First-principles data

[r2SCAN with spin–orbit coupling] Sr2CaMoO6 [Pmmn, #59], conduction-band electrons: Seebeck coefficient at 900 K and a carrier concentration of 1e+18 cm⁻³ = -774 μV/K, Seebeck coefficient at 900 K and a carrier concentration of 1e+19 cm⁻³ = -576 μV/K, Seebeck coefficient at 900 K and a carrier concentration of 1e+20 cm⁻³ = -378 μV/K, Seebeck coefficient at 900 K and a carrier concentration of 1e+21 cm⁻³ = -189 μV/K
[r2SCAN with spin–orbit coupling] arsenic oxytrifluoride [P1, #1], holes: Seebeck coefficient at 900 K and a carrier concentration of 1e+18 cm⁻³ = 799 μV/K, Seebeck coefficient at 900 K and a carrier concentration of 1e+19 cm⁻³ = 600 μV/K, Seebeck coefficient at 900 K and a carrier concentration of 1e+20 cm⁻³ = 402 μV/K, Seebeck coefficient at 900 K and a carrier concentration of 1e+21 cm⁻³ = 203 μV/K
[r2SCAN with spin–orbit coupling] LiTaO2 [P6_3/mmc, #194], conduction-band electrons: Seebeck coefficient at 900 K and a carrier concentration of 1e+18 cm⁻³ = -790 μV/K, Seebeck coefficient at 900 K and a carrier concentration of 1e+19 cm⁻³ = -592 μV/K, Seebeck coefficient at 900 K and a carrier concentration of 1e+20 cm⁻³ = -394 μV/K, Seebeck coefficient at 900 K and a carrier concentration of 1e+21 cm⁻³ = -202 μV/K
[HSE06 with spin–orbit coupling] Cd2TeSe [I-42d], electrons: Seebeck coefficient at 900 K and a carrier concentration of 1e+18 cm⁻³ = -355 μV/K, Seebeck coefficient at 900 K and a carrier concentration of 1e+19 cm⁻³ = -173 μV/K
[HSE06 with spin–orbit coupling] Au7P10I [P-31m, #162], conduction-band electrons: Seebeck coefficient at 900 K and a carrier concentration of 1e+18 cm⁻³ = -384 μV/K, Seebeck coefficient at 900 K and a carrier concentration of 1e+19 cm⁻³ = -330 μV/K, Seebeck coefficient at 900 K and a carrier concentration of 1e+20 cm⁻³ = -156 μV/K
[HSE06 with spin–orbit coupling] orthorhombic silicon disulfide [Ibam, #72], holes: Seebeck coefficient at 900 K and a carrier concentration of 1e+18 cm⁻³ = 750 μV/K, Seebeck coefficient at 900 K and a carrier concentration of 1e+19 cm⁻³ = 552 μV/K, Seebeck coefficient at 900 K and a carrier concentration of 1e+20 cm⁻³ = 354 μV/K, Seebeck coefficient at 900 K and a carrier concentration of 1e+21 cm⁻³ = 159 μV/K
[HSE06 with spin–orbit coupling] MgAl2GeN4 [I-42m, #121], holes: Seebeck coefficient at 900 K and a carrier concentration of 1e+18 cm⁻³ = 878 μV/K, Seebeck coefficient at 900 K and a carrier concentration of 1e+19 cm⁻³ = 679 μV/K, Seebeck coefficient at 900 K and a carrier concentration of 1e+20 cm⁻³ = 481 μV/K, Seebeck coefficient at 900 K and a carrier concentration of 1e+21 cm⁻³ = 284 μV/K
[r2SCAN with spin–orbit coupling] ordered Sr0.75Ca0.25Se [Cmmm, #65], conduction-band electrons: Seebeck coefficient at 900 K and a carrier concentration of 1e+18 cm⁻³ = -636 μV/K, Seebeck coefficient at 900 K and a carrier concentration of 1e+19 cm⁻³ = -438 μV/K, Seebeck coefficient at 900 K and a carrier concentration of 1e+20 cm⁻³ = -245 μV/K, Seebeck coefficient at 900 K and a carrier concentration of 1e+21 cm⁻³ = -89 μV/K
[r2SCAN with spin–orbit coupling] BeSnSb2 [I-42d, #122], holes (remark: The undoped crystal's own electrons and holes change the coefficient by 10 μV/K or more up to 10¹⁹ per cm³ at 300 K, up to 10¹⁹ at 600 K and up to 10²⁰ at 900 K, and the second set's often at heavier doping and lower temperature too. Those values hang on the gap, and on giving electrons and holes the same relaxation time. r2SCAN usually makes a gap too narrow. HSE06 gives these bands a gap of 0.37 eV): Seebeck coefficient at 900 K and a carrier concentration of 1e+18 cm⁻³ = 11 μV/K, Seebeck coefficient at 900 K and a carrier concentration of 1e+19 cm⁻³ = 46 μV/K, Seebeck coefficient at 900 K and a carrier concentration of 1e+20 cm⁻³ = 150 μV/K
[HSE06 with spin–orbit coupling] BaCaZnP2 [Cmc21], electrons: Seebeck coefficient at 900 K and a carrier concentration of 1e+18 cm⁻³ = -542 μV/K, Seebeck coefficient at 900 K and a carrier concentration of 1e+19 cm⁻³ = -348 μV/K, Seebeck coefficient at 900 K and a carrier concentration of 1e+20 cm⁻³ = -168 μV/K, Seebeck coefficient at 900 K and a carrier concentration of 1e+21 cm⁻³ = -76 μV/K
[r2SCAN with spin–orbit coupling] indium(III) fluoride [Pm-3m, #221], conduction-band electrons: Seebeck coefficient at 900 K and a carrier concentration of 1e+18 cm⁻³ = -529 μV/K, Seebeck coefficient at 900 K and a carrier concentration of 1e+19 cm⁻³ = -333 μV/K, Seebeck coefficient at 900 K and a carrier concentration of 1e+20 cm⁻³ = -151 μV/K
[HSE06 with spin–orbit coupling] La6Al2SiS14 [P3], holes: Seebeck coefficient at 900 K and a carrier concentration of 1e+18 cm⁻³ = 672 μV/K, Seebeck coefficient at 900 K and a carrier concentration of 1e+19 cm⁻³ = 474 μV/K, Seebeck coefficient at 900 K and a carrier concentration of 1e+20 cm⁻³ = 280 μV/K, Seebeck coefficient at 900 K and a carrier concentration of 1e+21 cm⁻³ = 111 μV/K
[HSE06 with spin–orbit coupling] CdGaON [Pca2_1, #29], conduction-band electrons: Seebeck coefficient at 900 K and a carrier concentration of 1e+18 cm⁻³ = -430 μV/K, Seebeck coefficient at 900 K and a carrier concentration of 1e+19 cm⁻³ = -238 μV/K, Seebeck coefficient at 900 K and a carrier concentration of 1e+20 cm⁻³ = -89 μV/K
[HSE06 with spin–orbit coupling] AgRhS2 [P2_1/m, #11], conduction-band electrons: Seebeck coefficient at 900 K and a carrier concentration of 1e+18 cm⁻³ = -657 μV/K, Seebeck coefficient at 900 K and a carrier concentration of 1e+19 cm⁻³ = -460 μV/K, Seebeck coefficient at 900 K and a carrier concentration of 1e+20 cm⁻³ = -266 μV/K, Seebeck coefficient at 900 K and a carrier concentration of 1e+21 cm⁻³ = -108 μV/K
[r2SCAN with spin–orbit coupling] NaBaScSi2O7 [P2_1/m, #11], conduction-band electrons: Seebeck coefficient at 900 K and a carrier concentration of 1e+18 cm⁻³ = -639 μV/K, Seebeck coefficient at 900 K and a carrier concentration of 1e+19 cm⁻³ = -442 μV/K, Seebeck coefficient at 900 K and a carrier concentration of 1e+20 cm⁻³ = -259 μV/K, Seebeck coefficient at 900 K and a carrier concentration of 1e+21 cm⁻³ = -131 μV/K
[HSE06 with spin–orbit coupling] K2PtH4 [P4_2/mnm, #136], conduction-band electrons: Seebeck coefficient at 900 K and a carrier concentration of 1e+18 cm⁻³ = -755 μV/K, Seebeck coefficient at 900 K and a carrier concentration of 1e+19 cm⁻³ = -557 μV/K, Seebeck coefficient at 900 K and a carrier concentration of 1e+20 cm⁻³ = -359 μV/K, Seebeck coefficient at 900 K and a carrier concentration of 1e+21 cm⁻³ = -167 μV/K
[r2SCAN with spin–orbit coupling] C4H8Cl2GeO2 [C2/c, #15], conduction-band electrons: Seebeck coefficient at 900 K and a carrier concentration of 1e+18 cm⁻³ = -750 μV/K, Seebeck coefficient at 900 K and a carrier concentration of 1e+19 cm⁻³ = -551 μV/K, Seebeck coefficient at 900 K and a carrier concentration of 1e+20 cm⁻³ = -354 μV/K, Seebeck coefficient at 900 K and a carrier concentration of 1e+21 cm⁻³ = -162 μV/K
[HSE06 with spin–orbit coupling] Ca2In2S5 [P-3m1, #164], holes: Seebeck coefficient at 900 K and a carrier concentration of 1e+18 cm⁻³ = 672 μV/K, Seebeck coefficient at 900 K and a carrier concentration of 1e+19 cm⁻³ = 474 μV/K, Seebeck coefficient at 900 K and a carrier concentration of 1e+20 cm⁻³ = 278 μV/K, Seebeck coefficient at 900 K and a carrier concentration of 1e+21 cm⁻³ = 94 μV/K
[HSE06 with spin–orbit coupling] CaBiO3 [R3], electrons (remark: The electrons are so heavy that they may hop rather than move in bands, which the calculation assumes): Seebeck coefficient at 900 K and a carrier concentration of 1e+18 cm⁻³ = -823 μV/K, Seebeck coefficient at 900 K and a carrier concentration of 1e+19 cm⁻³ = -625 μV/K, Seebeck coefficient at 900 K and a carrier concentration of 1e+20 cm⁻³ = -426 μV/K, Seebeck coefficient at 900 K and a carrier concentration of 1e+21 cm⁻³ = -224 μV/K
[r2SCAN with spin–orbit coupling] tin sesquioxide [R-3, #148], conduction-band electrons: Seebeck coefficient at 900 K and a carrier concentration of 1e+18 cm⁻³ = -794 μV/K, Seebeck coefficient at 900 K and a carrier concentration of 1e+19 cm⁻³ = -596 μV/K, Seebeck coefficient at 900 K and a carrier concentration of 1e+20 cm⁻³ = -397 μV/K, Seebeck coefficient at 900 K and a carrier concentration of 1e+21 cm⁻³ = -199 μV/K
[HSE06 with spin–orbit coupling] Sr5P3F [P6_3/mcm, #193], holes: Seebeck coefficient at 900 K and a carrier concentration of 1e+18 cm⁻³ = 476 μV/K, Seebeck coefficient at 900 K and a carrier concentration of 1e+19 cm⁻³ = 282 μV/K, Seebeck coefficient at 900 K and a carrier concentration of 1e+20 cm⁻³ = 118 μV/K
[r2SCAN with spin–orbit coupling] Sc2AlF9 [P-3m1, #164], holes: Seebeck coefficient at 900 K and a carrier concentration of 1e+18 cm⁻³ = 893 μV/K, Seebeck coefficient at 900 K and a carrier concentration of 1e+19 cm⁻³ = 695 μV/K, Seebeck coefficient at 900 K and a carrier concentration of 1e+20 cm⁻³ = 497 μV/K, Seebeck coefficient at 900 K and a carrier concentration of 1e+21 cm⁻³ = 298 μV/K
[r2SCAN with spin–orbit coupling] silver isocyanate [P2_1/m, #11], holes: Seebeck coefficient at 900 K and a carrier concentration of 1e+18 cm⁻³ = 783 μV/K, Seebeck coefficient at 900 K and a carrier concentration of 1e+19 cm⁻³ = 585 μV/K, Seebeck coefficient at 900 K and a carrier concentration of 1e+20 cm⁻³ = 387 μV/K, Seebeck coefficient at 900 K and a carrier concentration of 1e+21 cm⁻³ = 194 μV/K
[HSE06 with spin–orbit coupling] RbMo3Se3 [P6_3/m, #176], conduction-band electrons: Seebeck coefficient at 900 K and a carrier concentration of 1e+18 cm⁻³ = -4 μV/K, Seebeck coefficient at 900 K and a carrier concentration of 1e+19 cm⁻³ = -4 μV/K, Seebeck coefficient at 900 K and a carrier concentration of 1e+20 cm⁻³ = -2 μV/K, Seebeck coefficient at 900 K and a carrier concentration of 1e+21 cm⁻³ = -35 μV/K